Computed values

LAK on r2SCAN geometries predicts that an O atom (bonded to 1 In, 1 Ga and 1 Zn; 3.48 Å from the defect) at interstitial H (charge +1; as a hydroxyl; nearest metals Zn at 2.3 Å, In at 2.5 Å, In at 2.6 Å, Ga at 2.8 Å and Zn at 3.0 Å) in amorphous InGaZnO4 (a-InGaZnO4) (remark: such values missed their lab check; a learned potential made the glass) has a quadrupole coupling C_Q of ¹⁷O of 5.07 MHz.